Calculated properties

crystal & space group & functional & heat of formation [eV per atom] \\
\hline
ScInTiSiO7 & P1 & PBEsol & -2.9 \\